DFT results

Crystal  Case  Method  Remark  Height-matched single-line IR intensity gained per simulation cell [km/mol]
H-terminated Si(111) (apart from the reaction site)  gain peak (mostly the antisymmetric deformation of BH3 bonded to Si) in the infrared difference spectrum (after less before, reacting groups only, field normal to the surface, 20 cm-1 line width) of the step B2H6(g) → BH3* + BH3(g) (at two neighbouring top atoms (bare Si and bare Si)), 1.2 nm² supercell  r2SCAN+rVV10  not checked against measurements; the product may have lower forms  3.9